DFT results

| Compound | Space group | Case | Theory | Remark | Result | lab value |
|---|---|---|---|---|---|---|
| CoPd | P-6m2 | (11-20) surface, 7.9 Å film | DFT-PBEsol | - | mean nearest-neighbor separation 2.420 Å; distance between the top and bottom atomic planes of the slab 6.847 Å; smallest interatomic separation 2.308 Å | - |
| hexagonal InS | P6_3/mmc, No. 194 | two-dimensional structure, layer count 2 | r2SCAN+D3(BJ) | - | electron affinity 4.5 eV | - |
| rhombohedral ordered ZnSe0.2Te0.8 | R3m, No. 160 | - | DFT-PBEsol | - | Θ_D (elastic) 231.1 K | - |
| trigonal CdGeN2(11-20) | P3m1, No. 156 | d_slab = 8.2 Å | DFT-PBEsol | - | VBM depth below vacuum 5.0 eV | - |
| orthorhombic Ba2InBi(110) | Amm2, No. 38 | d_slab = 7.2 Å | revPBE | - | VBM depth below vacuum 2.6 eV | - |
| tetragonal Sr3Hg2(100) | P4/mbm, No. 127 | d_slab = 13.7 Å | r2SCAN+SOC | doubtful: it includes the strain energy of another functional's geometry | surface energy σ 0.5 J/m² | - |
| monoclinic ZrTi3S7O | Cm, No. 8 | - | DFT (r2SCAN) | doubtful: it includes the strain energy of another functional's geometry | mixing enthalpy with respect to Cm ZrTi3O8 and Cm ZrTi3S8 34.12 meV per atom | - |
| tetragonal Ge5C | I-4m2, No. 119 | neutral H_{i}, supercell size: 30 atoms | DFT-PBE | - | electronic density of states near the Fermi level (within about 0.4 eV) 0.162 states/eV per atom | - |
| monoclinic In2Al5(100) | C2/m, No. 12 | d_slab = 4.5 Å | DFT-PBEsol | doubtful: it includes the strain energy of another functional's geometry | surface energy σ 0.9 J/m² | - |
| CsCl-type TiFe(110) | - | d_slab = 4.1 Å | r2SCAN+rVV10 | doubtful: it includes the strain energy of another functional's geometry | surface energy σ 3.1 J/m² | - |
| hexagonal TaSi2 | - | - | DFT-PBEsol | - | lattice parameter along the a axis 4.765 Å; lattice parameter c 6.555 Å | a = 4.782, c = 6.569 Å (CrSi2 type, hexagonal) |
| trigonal VS2 | P-3m1, No. 164 | two-dimensional structure, layer count 2 | PBE+D3(BJ) | - | cleaving energy 0.7 J/m² | - |